PtBa3O4 [I4/mmm, #139], (001) plane strained biaxially by -1% by BEEF-vdW -> cell volume per atom 18.6 A^3/atom